DFT results

With DFT (r2SCAN), we obtain for Ti2AlC MAX phase a first-neighbor distance r(Ti–C) of 2.10 Å and a first-neighbor distance r(Ti–Al) of 2.89 Å. With DFT (r2SCAN), we obtain for Cr2P (P-62m, no. 189) a first-neighbor distance r(Cr–P) of 2.36 Å.